With transition-state theory on optB88-vdW//r2SCAN+rVV10 (no better than guessing on published processes), we obtain for the initial uptake of bis(ethylcyclopentadienyl)ruthenium after the inhibitor 1,3-dimethylimidazol-2-ylidene (100 Pa; a full layer wherever it stays) on bare Ru(0001) versus amorphous Si₃N₄ with 4.3 NH₂ and 4.3 NH per nm² (at 10 Pa precursor) (remark: r2SCAN+rVV10 missed its lab check on sticking probabilities; first steps on ideal surfaces, not a film's selectivity; one patch of a glass that a learned potential made; the slab has a lower form; this approach missed its lab check on selectivity; uptake on Ru(0001) is rough; uptake on Si3N4 is rough) a log10 of the uptake rate ratio of Ru(0001) to Si₃N₄ at 150 °C of -9.9, a log10 of the uptake rate ratio of Ru(0001) to Si₃N₄ at 250 °C of -8.0 and a log10 of the uptake rate ratio of Ru(0001) to Si₃N₄ at 350 °C of -6.7.